Simulation summary

- EuZnCuGa2 in I212121: DFT-PBEsol E_f -0.41 eV per atom